First-principles data

r2SCAN+U run on Mg₉Fe₃Al₈Si₁₂O₄₈ in C2, monoclinic finished: volumetric mass density = 3.76 g/cm3, decomposition energy ΔEd (compound minus competing phases) = 16 meV per atom
LDA against the same mixture relaxed again run on In₅Pb₂Te₂ in P4/nmm, tetragonal, compare: mixture finished: LDA energy relative to the mixture of competing phases = 33 meV per atom
r2SCAN meta-GGA run on LiRu₂Os₃B₉ in P6̄2m, hexagonal finished: heat of formation = -0.12 eV/atom
r2SCAN+rVV10 run on InSiAsS in R3m finished: total magnetic moment per atom = 0.00 μ_B/atom
r2SCAN meta-GGA run on Li2TlAl in F-43m, (110) surface finished: surface formation energy = 0.59 J/m²
r2SCAN meta-GGA run on BeGeN₂ in Pna2₁, orthorhombic, (2 1 0) facet (remark: may be polar) finished: surface formation energy = 2.32 J/m²
r2SCAN+rVV10 run on RhTa₁₃O₃₄ in P1, triclinic finished: heat of formation = -3.01 eV/atom
HSE06+D3 run on wurtzite BAs in P63mc finished: computed Eg^dir = 3.17 eV, volumetric mass density = 5.41 g/cm3, decomposition energy ΔEd (compound minus competing phases) = 10 meV per atom; vs observed: BAs (F-43m): smallest direct gap = 4.12 eV (298 K, ellipsometry), density = 5.22 g/cm³
r2SCAN+rVV10 run on AlSeBr in R3m, rhombohedral finished: compression modulus = 26 GPa
HSE06 hybrid DFT run on mercury telluride in Pnma, orthorhombic finished: computed energy gap = 0.87 eV; vs observed: HgTe (phase not stated): band gap = 0.0 eV (zero-gap material)
r2SCAN meta-GGA run on CuInSeS in I212121 finished: total magnetic moment per atom = 0.00 μ_B/atom
r2SCAN meta-GGA run on Li₂GaAlSi₂ in P4̄m2, tetragonal, (1 0 0) facet finished: surface formation energy = 0.92 J/m²
r2SCAN+rVV10 run on AcTa2O6 in P4/mmm finished: unscreened plasma frequency along a = 3.43 eV, plasma frequency along the b axis = 3.43 eV, ωp (E ∥ c) = 3.99 eV, largest principal value of the plasma frequency tensor = 3.99 eV
r2SCAN meta-GGA run on Ca₂Al₃Hf₁₈N₂₃ in R3m, rhombohedral, wavelength: 800, thickness: 10 finished: absolute reflectance anisotropy between polarizations at 800 nm = 0 points
r2SCAN meta-GGA run on La₃Ga₃Al₂O₁₂ in Ia3̄d, cubic finished: compression modulus = 166 GPa
isotropic Eliashberg theory in r2SCAN run on RuRh₃ in R3̄m, rhombohedral, spin-orbit: if heavy finished: r2SCAN superconducting transition temperature from isotropic Eliashberg theory including any spin-orbit correction = 1.3 K
r2SCAN+rVV10 run on In₂GaO₄ in Fd3̄m, cubic finished: compression modulus = 163 GPa
HSE06 hybrid DFT run on CdSiSe2S in C2221 finished: computed Eg^dir = 3.25 eV
Boltzmann transport at a constant relaxation time (r2SCAN's bands fitted to HSE06's, with spin-orbit coupling) run on Tl₄PbTe₃ in I4/mcm, tetragonal, temperature: 600, bands: hse06, doping: 21 finished: p-type PF_max (600 K, τ = 10 fs) = 18.8 μW/(cm K²), p-type PF_max (best axis, 600 K, τ = 10 fs) = 40.4 μW/(cm K²), ratio of the maximum p-type power factor along the best axis to the worst-axis power factor at the same carrier concentration and 600 K = 3.0
r2SCAN+rVV10 run on ordered PbAs₀.₂₅P₀.₇₅ in R3̄, rhombohedral, (0001) facet finished: surface formation energy = 0.43 J/m²
r2SCAN meta-GGA run on ZnPt₂O₅ in Pnma, orthorhombic, temperature: 300 finished: c-axis lattice thermal conductivity at 300 K from the Boltzmann transport equation with r2SCAN = 3.93 W/(m·K)
r2SCAN meta-GGA run on Ta₂VRe₂ in I4mm, tetragonal finished: volume = 15.6 A^3/atom
r2SCAN meta-GGA run on ScSbO4 in Cmmm finished: degree of cancellation of the positive thermal expansivity contribution by negative-γ phonon modes at T = 300 K (r2SCAN meta-GGA) = 12 %, lowest linear thermal expansion coefficient in any direction at 300 K (r2SCAN) = 0.5 ×10⁻⁶ K⁻¹, largest principal thermal expansion coefficient at 300 K calculated with r2SCAN = 6.2 ×10⁻⁶ K⁻¹
HSE06 hybrid DFT run on LiVMo2Se6 in P63/mcm finished: computed energy gap = 1.37 eV